First-principles data

Calculations on NbRh3In2 (space group P4/mmm) with HSE06 hybrid DFT yield an elastic stiffness coefficient c33 of 270.6 GPa, an elastic stiffness coefficient c44 of 97.56 GPa, a polycrystalline Poisson's ratio ν (Hill average) of 0.325, a polycrystalline longitudinal sound velocity of 5.150 km/s, a polycrystalline transverse sound velocity of 2.624 km/s and a θD from elastic constants of 347.0 K.

Calculations on NaAgPo (space group P4/nmm, tetragonal) with PBEsol+D3(BJ)-ATM+SOC yield an elastic stiffness coefficient c44 of 0.93 GPa and a polycrystalline Poisson's ratio ν (Hill average) of 0.415.

Calculations on 3R-Lu2CCl2 (at 4.5 GPa) with HSE06+D3(BJ) yield a theoretical electronic band gap of 1.58 eV.

Calculations on Cu2Ge (space group P-62m, hexagonal) with PET-OMat-S (machine-learned potential) yield a formation enthalpy of 0.06 eV atom⁻¹.

Calculations on CdZn2Se3 (space group P3m1) (at 1.5 GPa) with HSE06 hybrid DFT yield a ΔV/V0 of -2.467 %.

With DFT (PBEsol), we obtain for AgInTeSe (space group P1) a mean interatomic distance between tellurium and its 6 nearest neighbouring atoms of 2.937 Å.

With PET-OMat-S (machine-learned potential), we obtain for CaNiCuSi2 (space group I-4m2, tetragonal) a wavenumber of the lowest-lying optical phonon at the Brillouin zone centre (negative if imaginary) of 127.0 cm^-1.

Calculations on CaZnSi (space group C2/m, monoclinic) with DFT (PBEsol) yield a volume per atom of 19.1 Å³/atom.

With HSE06 hybrid DFT, we obtain for Ca2SeH2 (space group P-3m1) a theoretical electronic band gap of 2.31 eV.

With DFT (PBEsol), we obtain for TaGa (space group Cmcm, orthorhombic) a DOS within ~0.2 eV of EF of 0.222 states/eV per atom and a ⟨vF⟩ of 5.238 10⁵ m/s.

Calculations on WCu2Ni (space group Pmmm, orthorhombic) (on the lattice of WPt2Ni) with HSE06 hybrid DFT yield a DOS within ~0.2 eV of EF of 0.551 states/eV per atom and a ⟨vF⟩ of 3.918 10⁵ m/s.

Calculations on Ti6C (space group P-31m, trigonal) (on the lattice of Ti6N) with r2SCAN meta-GGA yield a DOS within ~0.2 eV of EF of 0.724 states/eV per atom.